Simulation summary

Crystal & Space group & Functional & Formation enthalpy [eV atom⁻¹] \\
\hline
Cs1 O8 P2 Ta1 & P$\bar{3}$ & r2SCAN+rVV10 & -2.72 \\
Al1 In1 Li2 S4 & I$\bar{4}$ & r2SCAN meta-GGA & -1.30 \\